Computed values

compound  case  functional  result
gaseous GeH2Cl  name: chlorogermyl radical  ωB97M-V//ωB97X-D3(BJ)  Ge(4p) character of the hole left by vertical ionisation 57 %; Cl(3p) character of the hole left by vertical ionisation 15 %; Ge(4s) character of the hole left by vertical ionisation 13 %; H(1s) character of the hole left by vertical ionisation 11 %; vacated-MO fraction outside the free atoms' occupied AO shells (vertical ionization) 4 %; r_rms of the orbital vacated on vertical ionisation 1.7 Å
gaseous Ge(hmds)  name: (bis(trimethylsilyl)amido)germanium  ωB97M-V//ωB97X-D3(BJ)  Ge(4p) character of the hole left by vertical ionisation 92 %; r_rms of the orbital vacated on vertical ionisation 1.8 Å
gaseous GeH2(OMe)  name: dihydrido(methoxo)germanium  ωB97M-V//ωB97X-D3(BJ)  Ge(4p) character of the hole left by vertical ionisation 55 %; O(2p) character of the hole left by vertical ionisation 15 %; H(1s) character of the hole left by vertical ionisation 13 %; Ge(4s) character of the hole left by vertical ionisation 13 %; r_rms of the orbital vacated on vertical ionisation 1.7 Å